* step in which adsorbed MoO2Cl2 and adsorbed B react to give adsorbed MoO2Cl and adsorbed BCl on Mo(111): harmonic transition-state theory on rev-vdW-DF2 (remark: this method missed its lab check on barriers; the barrier may be too low, as DFT didn't follow the whole path) log10 of the forward rate constant in s⁻¹ at 200 °C, per site at unit coverages 4.2, log10 of the forward rate constant in s⁻¹ at 300 °C, per site at unit coverages 5.7, log10 of the forward rate constant in s⁻¹ at 400 °C, per site at unit coverages 6.8, 300 °C reverse rate constant per site at unit coverages, log10(k/s⁻¹) 7.1
* the reaction CH3OH* → CH2OH* + H* on Ru(0001): harmonic transition-state theory on rev-vdW-DF2 (remark: this method missed its lab check on barriers) lg(k_fwd/s⁻¹) at 200 °C 6.6, lg(k_fwd/s⁻¹) at 300 °C 7.5, lg(k_fwd/s⁻¹) at 400 °C 8.2, 300 °C reverse rate constant per site at unit coverages, log10(k/s⁻¹) 5.3, log₁₀ of the surface reaction probability per collision from the gas phase at 300 °C -2.3
* the reaction Rh(CH2CHCH2)(CO)2* → Rh(CH2CHCH)(CO)2* + H* on Rh(111): harmonic transition-state theory on rev-vdW-DF2 (remark: this method missed its lab check on barriers) lg(k_fwd/s⁻¹) at 200 °C 6.8, lg(k_fwd/s⁻¹) at 300 °C 7.7, lg(k_fwd/s⁻¹) at 400 °C 8.4, 300 °C reverse rate constant per site at unit coverages, log10(k/s⁻¹) 5.5, log₁₀ of the surface reaction probability per collision from the gas phase at 300 °C 0.0
* decomposition of surface-bound CH3CH2OH to surface-bound CH3CH2O and hydrogen adatom on Ir(111): harmonic transition-state theory on rev-vdW-DF2 (remark: this method missed its lab check on barriers) lg(k_fwd/s⁻¹) at 200 °C 7.0, lg(k_fwd/s⁻¹) at 300 °C 7.9, lg(k_fwd/s⁻¹) at 400 °C 8.6, 300 °C reverse rate constant per site at unit coverages, log10(k/s⁻¹) 8.1, log₁₀ of the surface reaction probability per collision from the gas phase at 300 °C -2.2
* the reaction TiBr4* + SiCl3* → TiBr3* + SiBrCl3* on Si-terminated C49-TiSi2(021) (axes a < c < b): harmonic transition-state theory on rev-vdW-DF2 (remark: this method missed its lab check on barriers; the path may rise further; only an estimate, as no saddle converged; further bonds break past the saddle) log10 of the forward rate constant in s⁻¹ at 200 °C, per site at unit coverages 12.5, log10 of the forward rate constant in s⁻¹ at 300 °C, per site at unit coverages 12.4, log10 of the forward rate constant in s⁻¹ at 400 °C, per site at unit coverages 12.4
* reaction Al(Me-amd)I* → AlI* + Me-amd* on Al-terminated θ-CuAl2(001), Me-amd: N,N'-dimethylacetamidinate: harmonic transition-state theory on optB88-vdW//rev-vdW-DF2 (remark: the same calculation in rev-vdW-DF2 missed its lab check on barriers) lg(k_fwd/s⁻¹) at 200 °C 8.3, lg(k_fwd/s⁻¹) at 300 °C 9.3, lg(k_fwd/s⁻¹) at 400 °C 10.0, 300 °C reverse rate constant per site at unit coverages, log10(k/s⁻¹) 10.4
* the reaction Al(CH3)* → Al* + CH3* on Al/Sc-terminated Al3Sc(111): harmonic transition-state theory on RPBE//rev-vdW-DF2 (remark: a stray imaginary mode, so a lower structure may lie near) lg(k_fwd/s⁻¹) at 200 °C -0.9, lg(k_fwd/s⁻¹) at 300 °C 1.6, lg(k_fwd/s⁻¹) at 400 °C 3.3, 300 °C reverse rate constant per site at unit coverages, log10(k/s⁻¹) 7.2
* HCl* + O* → OH* + Cl* step on the Co/Si-terminated (110) facet of CoSi2: harmonic transition-state theory on r²SCAN+rVV10//rev-vdW-DF2 (remark: the same calculation in rev-vdW-DF2 missed its lab check on barriers; a lower minimum lies just before the saddle) log10 of the forward rate constant in s⁻¹ at 200 °C, per site at unit coverages 13.0, log10 of the forward rate constant in s⁻¹ at 300 °C, per site at unit coverages 13.1, log10 of the forward rate constant in s⁻¹ at 400 °C, per site at unit coverages 13.1
* reaction Ti(N(CH3)2)2(NH2)* → Ti(N(CH3)2)(NH2)* + N(CH3)2* on N/Ti-terminated TiN(100): harmonic transition-state theory on optB88-vdW//rev-vdW-DF2 (remark: the same calculation in rev-vdW-DF2 missed its lab check on barriers) lg(k_fwd/s⁻¹) at 200 °C -2.9, lg(k_fwd/s⁻¹) at 300 °C -0.3, lg(k_fwd/s⁻¹) at 400 °C 1.6, 300 °C reverse rate constant per site at unit coverages, log10(k/s⁻¹) 6.2
* the reaction H2O* + I* → HI* + OH* on Cu(111): harmonic transition-state theory on RPBE//rev-vdW-DF2 log10 of the forward rate constant in s⁻¹ at 200 °C, per site at unit coverages -5.8, log10 of the forward rate constant in s⁻¹ at 300 °C, per site at unit coverages -2.6, log10 of the forward rate constant in s⁻¹ at 400 °C, per site at unit coverages -0.4, 300 °C reverse rate constant per site at unit coverages, log10(k/s⁻¹) 12.1